Cs3CuNiO5 (C2/m, No. 12) by DFT-r2SCAN => average volume per atom 23.5 Å³/atom
Bi25O24Cl27 (Pm) by r2SCAN+rVV10 => average volume per atom 20.8 Å³/atom
Al2Ti2O7 (C2/m, No. 12) by DFT-r2SCAN => average volume per atom 10.5 Å³/atom
Hf2O(BO3)2 (Immm, No. 71) by DFT-PBE => average volume per atom 12.7 Å³/atom